crystal	space group	functional	result
Hf2Se3	R-3	MS-B86bl	density of electronic states g(E) within roughly 0.2 eV on either side of the Fermi level 0.372 states/eV per atom
Mg2HfZrRh2Ga2	P-4m2	PET-OMat-S (machine-learned potential)	compression modulus 116 GPa